Calculated properties

Within DFT (r2SCAN), Ir7Mg4Ge6 [No. 229] is found to have an unscreened intraband plasma energy of 2.63 eV, a position of the lowest plasmon resonance of 19.95 eV, a solar absorptance at zero transmittance of 54 %, a visible light transmittance of a 10 nm film of 24 % and an interband ε2 averaged over 800–2500 nm of 18.